Relaxed structures from a DFT study of these cases, among others:
- the reaction HF(g) → HF(surface, split or whole) on a rearranged form of amorphous Al2O3 with F, after adsorbing 0.9 HF per nm²
- the removal of one surface atom as AlF3(g) on a rearranged form of amorphous Al2O3 with F, after adsorbing 0.9 HF per nm²
- the reaction HF(g) → HF(surface, split or whole) on a rearranged form of amorphous Al2O3 with F, after adsorbing 1.8 HF per nm²
- the removal of one surface atom as AlF3(g) on a rearranged form of amorphous Al2O3 with F, after adsorbing 1.8 HF per nm²
- the removal of one surface atom as H2O(g) on a rearranged form of amorphous Al2O3 with F, after adsorbing 1.8 HF per nm²
- the reaction HF(g) → HF(surface, split or whole) on a rearranged form of amorphous Al2O3 with F, after adsorbing 3.6 HF per nm²
- the removal of one surface atom as AlF3(g) on a rearranged form of amorphous Al2O3 with F, after adsorbing 3.6 HF per nm²
- the removal of one surface atom as H2O(g) on a rearranged form of amorphous Al2O3 with F, after adsorbing 3.6 HF per nm²

They can include metastable forms and reference structures, such as a clean host or a free molecule. Learned potentials proposed many of the starting structures, and made any amorphous part.

The surface at one coverage (Al36F16H14O53), relaxed in r2SCAN+rVV10 with the first 52 atoms held:
119
Lattice="10.3634 0 0 -0.0736 10.699 0 0 0 31" pbc="T T F"
H 0.559 4.656 2
H 9.607 0.713 2.199
H 5.632 10.403 2.731
O 0.467 5.129 2.828
O 9.748 10.666 2.761
H 9.216 6.821 3.071
O 5.081 10.394 3.52
H 5.85 3.325 3.611
H 1.074 0.032 3.696
O 8.667 6.339 3.703
O 9.895 2.857 3.856
O 7.309 9.059 3.923
O 7.394 1.112 4.008
O 5.21 2.731 4.013
O 2.407 3.369 4.13
Al 9.449 4.684 4.081
Al 1.776 5.05 4.104
O 2.843 6.349 4.106
Al 8.641 10.293 4.097
O 1.708 0.529 4.281
Al 1.059 2.227 4.485
Al 5.694 1.061 4.626
O 7.882 4.029 4.639
O 9.609 8.793 4.656
Al 8.473 2.212 4.85
Al 5.698 9.097 4.78
Al 8.071 7.672 4.858
O 3.776 9.044 5.201
Al 3.864 3.176 5.336
O 0.419 4.942 5.326
O 9.387 0.712 5.424
Al 3.141 7.388 5.432
O 4.031 1.361 5.509
O 6.329 7.542 5.528
Al 2.936 10.63 5.5
O 5.972 10.427 5.972
Al 6.879 4.149 6.114
O 0.801 2.328 6.245
O 5.134 4.168 6.174
Al 10.305 8.272 6.16
O 1.593 7.613 6.329
O 9.011 7.104 6.36
O 7.605 2.534 6.503
O 2.728 4.054 6.619
Al 0.226 0.58 6.739
O 4.096 6.629 6.674
Al 0.954 4.024 6.781
O 1.936 10.629 6.955
O 7.274 5.504 7.122
Al 5.875 6.843 7.183
O 9.971 9.604 7.252
Al 4.009 4.947 7.604
Al 8.89 5.917 7.673
Al 5.855 10.197 7.687
O 10.086 4.595 7.884
Al 8.171 1.825 8.01
Al 1.973 7.206 8.096
O 6.253 8.474 8.17
O 9.799 1.201 8.252
O 3.05 8.629 8.387
O 4.595 0.133 8.639
O 7.036 0.628 8.613
F 4.198 3.436 8.636
O 5.319 5.786 8.573
O 2.575 5.671 8.73
O 0.321 7.488 8.727
Al 2.722 10.432 8.728
Al 10.033 9.122 8.9
H 3.778 8.36 8.961
F 8.211 3.16 9.1
O 2.281 1.422 9.286
O 8.598 5.894 9.418
O 0.938 10.084 9.624
Al 0.549 1.198 9.665
F 0.419 2.994 9.763
Al 9.663 4.392 9.791
Al 3.376 2.587 9.895
Al 6.932 8.467 9.868
O 8.669 8.585 9.852
Al 5.927 0.796 10.06
Al 5.66 5.781 10.249
Al 9.701 6.959 10.405
O 0.473 5.551 10.526
F 2.318 7.511 10.543
Al 2.25 5.622 10.616
O 4.781 1.982 10.686
O 6.088 9.842 10.71
F 3.171 9.89 10.685
O 2.644 3.788 10.947
F 4.07 5.816 10.933
O 6.287 7.248 10.863
O 9.88 1.05 11.14
O 6.415 4.482 11.108
H 5.343 9.467 11.201
O 7.054 1.656 11.335
O 8.966 3.825 11.432
F 0.216 8.157 11.472
Al 1.807 9.055 11.482
H 0.055 0.455 11.762
Al 8.658 2.147 11.784
Al 5.832 2.955 11.839
H 3.091 3.739 11.821
F 8.71 6.446 11.877
Al 7.813 4.937 12.305
F 1.131 10.434 12.292
H 6.416 6.81 12.447
O 2.227 5.842 12.553
F 4.518 3.351 12.852
H 2.306 6.77 12.886
F 2.538 8.363 12.873
H 1.639 5.296 13.1
F 7.043 3.424 13.174
O 6.64 6.169 13.198
F 9.232 2.121 13.49
H 5.81 5.806 13.534
F 1.001 3.836 13.835
F 8.879 4.848 13.87
Al 9.836 3.516 14.402
F 9.617 3.2 15.987
